Calculated properties

1. Si adatom on WSi2(103) (C11b, Si/W termination), without surface reconstruction: r2SCAN (remark: not checked against measurements; this ideal face wouldn't be stable in equilibrium) Vineyard attempt frequency (across [010]) 5.0 THz, magnitude of the saddle's imaginary frequency (across [010]) 3.2 THz